{"formula": "Ti5C2N3", "sg": "#166", "xc": "vdW-DF-C09", "atomic volume [Å3/atom]": 9.6}
{"formula": "Cd3Hg2Zn2Te7 (cadmium mercury zinc telluride)", "sg": "#160", "xc": "GGA-PBE", "atomic volume [Å3/atom]": 34.5}
{"formula": "ordered Hf0.5Zr0.5O2", "sg": "#166", "xc": "PET-OMAD-S (machine-learned potential)", "atomic volume [Å3/atom]": 10.7}
{"formula": "In3GaAs2Sb2", "sg": "#8", "case": "-1.2% (010) biaxial strain", "xc": "PET-OMat-S (machine-learned potential)", "atomic volume [Å3/atom]": 30.9}